r²SCAN on r²SCAN+rVV10 geometries run on freestanding ZrO2 membrane with (100) faces and 6 cation layers, derived from the monoclinic P21/c polymorph, with 1 × (3 O replaced by 2 N) on each face per 28 Å² cell (remark: not checked against measurements) finished: E_surf (mean of both faces, relative to the crystal and free NH3 and H2O at 0 K) = 4.6 J m-2, E_form referenced to monoclinic P21/c bulk and free molecular NH3 and H2O at 0 K = 1326.6 meV per cation, E_sub per 2 N replacing 3 O (bare film reference, NH3 source, H2O by-product, negative if favorable) = 4.968 eV, absolute vacuum-level difference between the two surfaces = 0.00 eV
LDA on r²SCAN+rVV10 geometries run on a free-standing (112) film of 8 cation layers cut from tetragonal (P42/nmc) HfO2, indexed on a 3.6 × 3.6 × 5.2 Å cell, with 1 × (O replaced by 2 Cl) on each face per 36 Å² cell (remark: not checked against measurements; it may have no barrier to the lower form; only metastable) finished: E_surf (mean of both faces, relative to the crystal and free HCl and H2O at 0 K) = 0.7 J m-2, E_form referenced to monoclinic P21/c bulk and free molecular HCl and H2O at 0 K = 313.4 meV per cation, oxygen-to-chlorine substitution energy of the bare film per O replaced by 2 Cl (reactant HCl, byproduct H2O, negative if favorable) = -2.751 eV, absolute vacuum-level difference between the two surfaces = 0.00 eV